First-principles data

Task: estimate the r2SCAN meta-GGA result for Mg2AuAg in P4/mmm.
Answer: cell length a 4.627 Å and unit-cell edge length c 3.306 Å

Q: What does HISS give for the (110) facet of Lu2Zr2O7 in C2/m (16.3 Å thick layer)?
A: The E_vac − E_CBM is 2.4 eV.

Q: What does DFT (PBEsol) give for the (0001) facet of hexagonal TbH3O3 in P63/m (3.5 Å thick layer)?
A: The maximum local spin moment is 5.820 μB.

Task: estimate the HSE06 hybrid DFT result for a sheet of PbGe2Br6 in C2/m (layer count 1).
Answer: ionisation energy 7.2 eV

Task: estimate the HLE17 result for the (11-20) facet of Cs4BeP2 in R-3m (12.0 Å thick layer).
Answer: ionisation energy 2.5 eV

Q: What does HISS give for the (100) facet of BeAg2SnS4 in I-42m (5.2 Å thick layer)?
A: The calculated VBM–CBM gap is 1.8 eV.

Q: What does HSEsol give for the (010) facet of Ga3NP2 in Imm2 (5.5 Å thick layer)?
A: The calculated minimum direct band gap is 1.321 eV.

Q: What does DFT (PBEsol) give for Y3Zn2Si4 in C2/m?
A: The lowest Γ-point phonon frequency excluding acoustic modes (imaginary reported as negative) is 86.31 cm⁻¹.

Q: What does r²SCAN+SOC give for Sc3In2Te6 in C2/m?
A: The density of states within about 0.4 eV of the Fermi energy is 0.253 states/eV per atom.

Q: What does r2SCAN meta-GGA give for the neutral Si vacancy (V_Si) (site 2 of 2) in Y8Si5As in I-4 (28-atom simulation cell, with respect to the elemental phases)?
A: The formation energy is 2.8 eV.

Q: What does DFT (PBEsol) give for AuCuSeS3 in P21/m?
A: The heat of formation is -0.1 eV per atom.

Q: What does rVV10 give for a sheet of TiSnPt2Se8 in Cm (3 layers) (remark: doubtful: the reference from which the result counts may be unsound)?
A: The ionisation energy is 5.4 eV.

Q: What does DFT (PBEsol) give for a neutral Rb vacancy in RbZn4As3 in P4/mmm (32-atom cell)?
A: The calculated HOMO-LUMO energy gap ΔEHL is 0.000 eV.

Q: What does HSE06 hybrid DFT give for Y substituting for Ca (6-fold site) in Ca3Cu2 in P4/mbm (1 in 18)?
A: The density of states within about 0.4 eV of the Fermi energy is 0.577 states/eV per atom.

Q: What does DFT (PBEsol) give for In4Al3P6As in R3m?
A: The calculated widest band gap in the vicinity of the Fermi level is 1.054 eV and the calculated HOMO-LUMO energy gap ΔEHL is 1.054 eV.

Task: estimate the r2SCAN meta-GGA result for Pd3Ag8 in C2/m.
Answer: volume per atom 17 Å^3/atom

Q: What does HSE06 hybrid DFT give for the (001) surface of Ta6W5Al in Immm (13.6 Å film) (remark: doubtful: it includes the strain energy of another functional's geometry)?
A: The γ_surf is 3.3 J/m².

Q: What does rev-vdW-DF2 give for the (10-10) surface of ScTi2Zn6 in P6/mmm (6.4 Å film)?
A: The WF is 4.5 eV.

Task: estimate the HSE06 hybrid DFT result for a neutral Te-on-Pb antisite (Te_Pb) (next to 6 Se) in ordered PbS0.125Se0.75Te0.125 in Cmmm (periodic cell with 32 atoms).
Answer: calculated HOMO-LUMO energy gap ΔEHL 0.000 eV

Q: What does r2SCAN meta-GGA give for a Hg-for-In substitution (Hg_In) (site 2 of 3) in In7As4Sb3 in R3 (7.14% Hg-doped)?
A: The cell length a is 11.74 Å, the unit-cell edge length c is 10.94 Å, the average distance from the dopant site to its 4 nearest neighbors is 2.719 Å and the relative change in mean atomic volume is -0.337 %.

Task: estimate the HSE06 hybrid DFT result for ordered In0.2Al0.8As0.2Sb0.2P0.6 in Cm.
Answer: ΔE_mix vs. Imm2 InAl4AsSb4 and Imm2 InAl4AsP4 31.72 meV per atom

Q: What does PET-MAD-S 1.6 (machine-learned potential) give for the (11-20) facet of CaAuP in P63/mmc (8.5 Å thick layer)?
A: The γ_surf is 0.9 J/m².

Task: estimate the SCAN result for Cd9Se3Te5S in P31m (near configuration) (remark: doubtful: it includes the strain energy of another functional's geometry).
Answer: energy change ΔE on forming the pair from isolated defects 0.133 eV

Q: What does PET-MAD-S 1.6 (machine-learned potential) give for a neutral Mg interstitial in Mg2Ag5Cu in Pbam (32-atom cell, from the pure elements) (remark: doubtful: a label or description may not fit the structure that was computed)?
A: The formation energy is 1.6 eV.